Simulation summary

[DFT-r2SCAN] gallium arsenide (GaAs) in F-43m, Ga-site As at the Ga core of the 90° Lomer dislocation, Burgers vector 1/2⟨110⟩, line along ⟨110⟩, glide plane (001), core structure: 5/7 ring, one defect per 16.0 Å of line (remark: this method missed its lab check in Si; includes the potential of a charged line, which depends on the cell; the crystal between the cell's cores is strongly sheared): defect–dislocation binding energy at E_F = E_V + 0.24 eV, positive for attraction = 2.07 eV, defect–dislocation binding energy at E_F = E_V + 0.37 eV, positive for attraction = 1.94 eV
[dielectric-dependent r2SCAN hybrid on r2SCAN geometries] SiC in P63mc, Be on Si's site at the C core of the basal 30° Shockley partial, 4H polytype, Burgers vector 1/3⟨1-100⟩, line along ⟨11-20⟩, glide plane (0001), core structure: glide set, with its core atoms paired along the line, one defect per 12.3 Å of line (remark: the same calculation in r2SCAN missed its lab check in Si): segregation energy from the bulk (charge state -2) to the dislocation core (charge state -1), Fermi level at mid-gap, sign chosen so that positive means attraction = 0.58 eV
[DFT-r2SCAN] gallium phosphide (GaP) in F-43m, As substituting for Ga at the Ga core of a 30° Shockley partial, Burgers vector 1/6⟨112⟩, line along ⟨110⟩, glide plane (111), core structure: glide set, with its core atoms paired along the line, one defect per 15.4 Å of line (remark: this method missed its lab check in Si; includes the potential of a charged line, which depends on the cell): defect–dislocation binding energy at E_F = E_V + 0.42 eV, positive for attraction = 1.92 eV, defect–dislocation binding energy at E_F = E_V + 1.47 eV, positive for attraction = 1.14 eV
[dielectric-dependent r2SCAN hybrid on r2SCAN geometries] Si in Fd-3m, Na_i at the 90° Shockley partial, Burgers vector 1/6⟨112⟩, line along ⟨110⟩, glide plane (111), core structure: glide set, with the single-period reconstruction, one defect per 15.4 Å of line (remark: the same calculation in r2SCAN missed its lab check; the clean core has a lower form, which was corrected for): segregation energy to the dislocation for charge state +1, sign chosen so that positive means attraction = 1.34 eV
[DFT-r2SCAN] indium phosphide (InP) in F-43m, As_In at the P core of the 90° Shockley partial dislocation, Burgers vector 1/6⟨112⟩, line along ⟨110⟩, glide plane (111), core structure: glide set, with the double-period reconstruction, one defect per 16.7 Å of line (remark: this method missed its lab check in Si): segregation energy from the bulk (charge state +1) to the dislocation core (charge state 0), Fermi level at mid-gap, sign chosen so that positive means attraction = 1.04 eV, segregation energy to the dislocation for charge state 0, sign chosen so that positive means attraction = 1.16 eV
[DFT-r2SCAN] Ge in Fd-3m, Ag substituting for Ge at the 90° Shockley partial, Burgers vector 1/6⟨112⟩, line along ⟨110⟩, glide plane (111), core structure: glide set, with the single-period reconstruction, one defect per 16.1 Å of line (remark: this method missed its lab check in Si): defect–dislocation binding energy at E_F = E_V + 0.02 eV, positive for attraction = 1.33 eV, defect–dislocation binding energy at E_F = E_V + 0.25 eV, positive for attraction = 1.36 eV
[DFT-r2SCAN] aluminum antimonide (AlSb) in F-43m, Ge substituting for Al at the Al core of a 30° Shockley partial, Burgers vector 1/6⟨112⟩, line along ⟨110⟩, glide plane (111), core structure: glide set, with its core atoms paired along the line, one defect per 17.5 Å of line (remark: this method missed its lab check in Si; includes the potential of a charged line, which depends on the cell): segregation energy to the dislocation for charge state +1, sign chosen so that positive means attraction = 0.92 eV
[dielectric-dependent r2SCAN hybrid on r2SCAN geometries] gallium nitride (GaN) in P63mc, S_N at the perfect basal screw dislocation, Burgers vector 1/3⟨11-20⟩, line along ⟨11-20⟩, core structure: shuffle set, in the middle of a six-membered ring, one defect per 12.7 Å of line (remark: the same calculation in r2SCAN missed its lab check in Si): segregation energy to the dislocation for charge state +1, sign chosen so that positive means attraction = 0.98 eV
[DFT-PBEsol] Nb in Im-3m, Mo_Nb at the 1/2⟨111⟩ screw dislocation, 1/2⟨111⟩ dislocation, line along ⟨111⟩, one defect every 8.5 Å along the dislocation (remark: the same calculation in r2SCAN missed its lab check in other metals; only the best place tried, as it's hardly bound or is repelled): E_b to the dislocation, positive if attractive = -0.01 eV
[HSE06 on r2SCAN geometries] aluminum arsenide (AlAs) in F-43m, In_Al at the As core of the 30° Shockley partial dislocation, Burgers vector 1/6⟨112⟩, line along ⟨110⟩, glide plane (111), core structure: glide set, with its core atoms paired along the line, one defect per 16.1 Å of line (remark: the same calculation in r2SCAN missed its lab check in Si): segregation energy to the dislocation for charge state 0, sign chosen so that positive means attraction = 0.19 eV
[dielectric-dependent r2SCAN hybrid on r2SCAN geometries] aluminum nitride (AlN) in P63mc, Se replacing N at a mixed edge–screw threading dislocation with an a+c Burgers vector, b = (1/3)⟨11-23⟩, u = [0001], gliding on (1-100), lowest-energy core of those found, linear defect density 1/(10.0 Å) (remark: the same calculation in r2SCAN missed its lab check in Si; the core shifts or is rebuilt, so it depends on the defects' spacing; may not be converged with the cell's size): segregation energy from the bulk (charge state +1) to the dislocation core (charge state 0), Fermi level at mid-gap, sign chosen so that positive means attraction = 3.70 eV